DFT results

We ran DFT-r2SCAN on Sr3Mg2Sn9 [Immm] and found that its magnesium electric field gradient (Vzz) is 0.35 ×10²¹ V/m², its electric field gradient asymmetry η at the magnesium nucleus is 0.44, its magnitude of the Mg quadrupole coupling constant is 1.66 MHz and its maximum magnesium nuclear quadrupole resonance (NQR) frequency is 0.482 MHz.